Computed values

crystal  space group  functional  enthalpy of formation [eV/atom]
CrGeO₄  Cmmm, No. 65  r2SCAN  -2.0
Li₃MgPd₄Be₁₆  P-43m, No. 215  r2SCAN  -0.3
HfTeSe  P2/m  r2SCAN  -1.3
Pt₅Si₃  Amm2, No. 38  PBEsol  -0.7
Ba3ZnSb2O9  P-3m1  r2SCAN  -2.3
Si2C5  Pna21  r2SCAN  1.1
YTc₂  C2/c, No. 15  r2SCAN  -0.1
lithium titanium disulfide  R-3m, No. 166  r2SCAN  -1.6